At the r²SCAN level, La1 Rh3 Si2 in Imma shows a n(Si 3p) per atom summed over filled states of 2.7 and an E_F-referenced center of mass of the occupied Si 3p partial DOS of -4.12 eV. At the r²SCAN level, C2 O1 Se3 Y6 in C2/m shows a n(Y 4d) per atom summed over filled states of 1.8, an E_F-referenced center of mass of the occupied Y 4d partial DOS of -3.31 eV, a n(C 2p) per atom summed over filled states of 3.4, an E_F-referenced center of mass of the occupied C 2p partial DOS of -2.27 eV, a n(O 2p) per atom summed over filled states of 5.0 and an E_F-referenced center of mass of the occupied O 2p partial DOS of -5.72 eV. At the r²SCAN level, Au12 In1 Pd3 in P4/mmm shows a n(In 5p) per atom summed over filled states of 2.4 and an E_F-referenced center of mass of the occupied In 5p partial DOS of -4.37 eV. According to r²SCAN, Co3 La1 in Pmmn has a n(La 5d) per atom summed over filled states of 2.3, an E_F-referenced center of mass of the occupied La 5d partial DOS of -2.21 eV, a n(La 4f) per atom summed over filled states of 0.2, an E_F-referenced center of mass of the occupied La 4f partial DOS of -1.80 eV, a n(Co 3d) per atom summed over filled states of 7.7 and an E_F-referenced center of mass of the occupied Co 3d partial DOS of -2.61 eV. At the r²SCAN level, Nb2 Rh1 Zn1 in P4/mmm shows a n(Nb 4d) per atom summed over filled states of 4.4, an E_F-referenced center of mass of the occupied Nb 4d partial DOS of -2.33 eV, a n(Rh 4d) per atom summed over filled states of 8.3, an E_F-referenced center of mass of the occupied Rh 4d partial DOS of -3.03 eV, a n(Zn 3d) per atom summed over filled states of 9.9 and an E_F-referenced center of mass of the occupied Zn 3d partial DOS of -7.44 eV. According to r²SCAN+rVV10, C12H11ClO4S in P-1 has a n(S 3p) per atom summed over filled states of 2.8, a sulfur 3p band centre (filled states only, valence band top at zero) of -4.95 eV, a n(Cl 3p) per atom summed over filled states of 5.1 and a chlorine 3p band centre (filled states only, valence band top at zero) of -3.28 eV. According to r²SCAN, Al2 As1 Y5 in I4/mcm has a n(As 4p) per atom summed over filled states of 3.9 and an E_F-referenced center of mass of the occupied As 4p partial DOS of -3.26 eV. According to r²SCAN+rVV10, Na3 Pr2 Tb1 Te6 in C2/m has a n(Pr 5d) per atom summed over filled states of 1.9, a n(Tb 5d) per atom summed over filled states of 1.9, a n(Te 5s) per atom summed over filled states of 1.7, a tellurium 5s band centre (filled states only, valence band top at zero) of -10.11 eV, a n(Te 5p) per atom summed over filled states of 4.8 and a tellurium 5p band centre (filled states only, valence band top at zero) of -1.67 eV. At the r²SCAN level, Bi2 Cr1 Ti4 in I4/mcm shows a n(Ti 3d) per atom summed over filled states of 2.9, an E_F-referenced center of mass of the occupied Ti 3d partial DOS of -1.49 eV, a n(Cr 3d) per atom summed over filled states of 5.2, an E_F-referenced center of mass of the occupied Cr 3d partial DOS of -1.85 eV, a n(Bi 6s) per atom summed over filled states of 1.7 and an E_F-referenced center of mass of the occupied Bi 6s partial DOS of -11.15 eV. According to r²SCAN, Co2 Cr1 Ge1 in P4/mmm has a n(Co 3d) per atom summed over filled states of 7.9, an E_F-referenced center of mass of the occupied Co 3d partial DOS of -1.98 eV, a n(Cr 3d) per atom summed over filled states of 5.2, an E_F-referenced center of mass of the occupied Cr 3d partial DOS of -1.80 eV, a n(Ge 4s) per atom summed over filled states of 1.4 and an E_F-referenced center of mass of the occupied Ge 4s partial DOS of -9.86 eV. At the r²SCAN level, Ag2 Mg6 Pt1 in P-3m1 shows a n(Pt 5d) per atom summed over filled states of 9.5, an E_F-referenced center of mass of the occupied Pt 5d partial DOS of -3.11 eV, a n(Ag 4d) per atom summed over filled states of 9.9 and an E_F-referenced center of mass of the occupied Ag 4d partial DOS of -5.46 eV. According to r²SCAN, Sr3Si5 in P-62m has a n(Si 3p) per atom summed over filled states of 3.3 and an E_F-referenced center of mass of the occupied Si 3p partial DOS of -3.01 eV. According to r²SCAN+rVV10, Rb3Ce2HfSe6 in C2/m has a n(Se 4p) per atom summed over filled states of 4.8 and an E_F-referenced center of mass of the occupied Se 4p partial DOS of -3.90 eV. At the r²SCAN level, Ti5Pt in Cmmm shows a n(Ti 3d) per atom summed over filled states of 2.9, an E_F-referenced center of mass of the occupied Ti 3d partial DOS of -1.27 eV, a n(Pt 5d) per atom summed over filled states of 8.9 and an E_F-referenced center of mass of the occupied Pt 5d partial DOS of -4.31 eV. At the r²SCAN level, Sc4Ti2N3S3 in C2/c shows a n(Sc 3d) per atom summed over filled states of 1.7, an E_F-referenced center of mass of the occupied Sc 3d partial DOS of -3.37 eV, a n(Ti 3d) per atom summed over filled states of 2.6, an E_F-referenced center of mass of the occupied Ti 3d partial DOS of -2.61 eV, a n(N 2p) per atom summed over filled states of 4.2 and an E_F-referenced center of mass of the occupied N 2p partial DOS of -4.50 eV. According to r²SCAN+rVV10, C9H11NO5 in P2_1 has a n(N 2p) per atom summed over filled states of 3.5 and a nitrogen 2p band centre (filled states only, valence band top at zero) of -4.84 eV. At the r²SCAN level, Cu1 S2 Sc6 Se3 in C2/m shows a n(Cu 3d) per atom summed over filled states of 9.6, an E_F-referenced center of mass of the occupied Cu 3d partial DOS of -3.67 eV, a n(Sc 3d) per atom summed over filled states of 2.0, an E_F-referenced center of mass of the occupied Sc 3d partial DOS of -2.83 eV, a n(Se 4p) per atom summed over filled states of 4.8 and an E_F-referenced center of mass of the occupied Se 4p partial DOS of -4.81 eV. According to r²SCAN, Eu(CH3ON)2(HCO2)3 in C2 has a n(Eu 4f) per atom summed over filled states of 6.2, a europium 4f band centre (filled states only, valence band top at zero) of -0.84 eV, a n(C 2p) per atom summed over filled states of 2.0, a carbon 2p band centre (filled states only, valence band top at zero) of -5.69 eV, a n(O 2p) per atom summed over filled states of 4.7 and an oxygen 2p band centre (filled states only, valence band top at zero) of -2.82 eV. At the r²SCAN level, Cu2 Mg3 in R-3 shows a n(Cu 3d) per atom summed over filled states of 9.9 and an E_F-referenced center of mass of the occupied Cu 3d partial DOS of -3.30 eV. At the r²SCAN level, F8 Na2 Tl1 Y1 in Pmmm shows a n(Tl 6s) per atom summed over filled states of 0.6, a thallium 6s band centre (filled states only, valence band top at zero) of -4.57 eV, a n(Tl 6p) per atom summed over filled states of 0.5, a thallium 6p band centre (filled states only, valence band top at zero) of -2.56 eV, a n(Y 4d) per atom summed over filled states of 0.9 and an yttrium 4d band centre (filled states only, valence band top at zero) of -2.34 eV. According to r²SCAN, YSc12In3 in P4/mmm has a n(In 5p) per atom summed over filled states of 2.9 and an E_F-referenced center of mass of the occupied In 5p partial DOS of -1.91 eV. At the r²SCAN level, Cs2Pd(SO4)2 in P-1 shows a n(Cs 5p) per atom summed over filled states of 6.0, a cesium 5p band centre (filled states only, valence band top at zero) of -6.49 eV, a n(Pd 4d) per atom summed over filled states of 8.6, a palladium 4d band centre (filled states only, valence band top at zero) of -1.23 eV, a n(S 3p) per atom summed over filled states of 1.2 and a sulfur 3p band centre (filled states only, valence band top at zero) of -6.72 eV. At the r²SCAN level, F8 Hg1 Na2 Rb1 in P-1 shows a n(Rb 4p) per atom summed over filled states of 6.0, a rubidium 4p band centre (filled states only, valence band top at zero) of -6.95 eV, a n(Hg 5d) per atom summed over filled states of 9.2, a mercury 5d band centre (filled states only, valence band top at zero) of -5.37 eV, a n(F 2p) per atom summed over filled states of 5.6 and a fluorine 2p band centre (filled states only, valence band top at zero) of -1.64 eV. According to r²SCAN, Sc3AuGa5 in P-62m has a n(Ga 4p) per atom summed over filled states of 2.5 and an E_F-referenced center of mass of the occupied Ga 4p partial DOS of -3.70 eV. According to r²SCAN, CuCdF5 in P-1 has a n(Cu 3d) per atom summed over filled states of 8.7, a copper 3d band centre (filled states only, valence band top at zero) of -3.64 eV, a n(Cd 4d) per atom summed over filled states of 9.9, a cadmium 4d band centre (filled states only, valence band top at zero) of -5.19 eV, a n(F 2p) per atom summed over filled states of 5.7 and a fluorine 2p band centre (filled states only, valence band top at zero) of -2.44 eV. According to r²SCAN+rVV10, Cl10 Gd6 Ir1 in P-1 has a n(Cl 3p) per atom summed over filled states of 5.4 and a chlorine 3p band centre (filled states only, valence band top at zero) of -5.90 eV. At the r²SCAN level, Hf3Zr3PtBi2 in P-62m shows a n(Bi 6s) per atom summed over filled states of 1.5, an E_F-referenced center of mass of the occupied Bi 6s partial DOS of -11.91 eV, a n(Bi 6p) per atom summed over filled states of 3.6 and an E_F-referenced center of mass of the occupied Bi 6p partial DOS of -3.69 eV. According to r²SCAN, Y2PdSn6 in Cmmm has a n(Sn 5p) per atom summed over filled states of 2.6 and an E_F-referenced center of mass of the occupied Sn 5p partial DOS of -2.91 eV. According to r²SCAN, Ba1 Mg5 in F-43m has a n(Ba 5p) per atom summed over filled states of 6.0 and an E_F-referenced center of mass of the occupied Ba 5p partial DOS of -14.03 eV. According to r²SCAN, Cr2 Er1 Si2 in I4/mmm has a n(Er 5d) per atom summed over filled states of 2.2, an E_F-referenced center of mass of the occupied Er 5d partial DOS of -2.55 eV, a n(Cr 3d) per atom summed over filled states of 5.0, an E_F-referenced center of mass of the occupied Cr 3d partial DOS of -2.01 eV, a n(Si 3p) per atom summed over filled states of 3.1 and an E_F-referenced center of mass of the occupied Si 3p partial DOS of -3.13 eV. At the r²SCAN level, As1 La1 P1 Rh2 in P4/nmm shows a n(La 5d) per atom summed over filled states of 2.2, a n(La 4f) per atom summed over filled states of 0.2, an E_F-referenced center of mass of the occupied La 4f partial DOS of -2.13 eV, a n(Rh 4d) per atom summed over filled states of 8.3, an E_F-referenced center of mass of the occupied Rh 4d partial DOS of -3.07 eV and a n(As 4s) per atom summed over filled states of 1.5. According to r²SCAN, Au4 Ge3 Sr1 in P4/mmm has a n(Au 5d) per atom summed over filled states of 9.7, an E_F-referenced center of mass of the occupied Au 5d partial DOS of -4.84 eV, a n(Ge 4s) per atom summed over filled states of 1.6, an E_F-referenced center of mass of the occupied Ge 4s partial DOS of -8.78 eV, a n(Ge 4p) per atom summed over filled states of 3.1 and an E_F-referenced center of mass of the occupied Ge 4p partial DOS of -3.63 eV.